First-principles data

[r2SCAN+rVV10//rev-vdW-DF2] reaction Ir(hfac)(CO)2* + O* → Ir(CO)2* + CF3C(O)2CHC(CF3)O* on Ir(211) precovered with 5.5 O per nm², 1.82 nm² cell, hfac: hexafluoroacetylacetonate (remark: the same calculation in rev-vdW-DF2 missed its lab check on clean surfaces' barriers; the layer rearranges into a higher form than its reference, and a lower one may exist; the barrier may be too high, as the path starts above the reactants' lowest state; the search may have missed a lower arrangement of the layer; the barrier may be too low, as DFT didn't follow the whole path; DFT didn't follow the whole path): activation energy relative to the separately adsorbed reactants = 1.36 eV